## ordered Mo0.5W2.5Si (P-4m2)
r2SCAN meta-GGA results
calculated band gap: 0.00 eV